{"formula": "C8 Zr1", "sg": "#191", "xc": "r²SCAN", "remark": "the magnetic order is undecided", "net spin moment [μ_B/atom]": 0.00}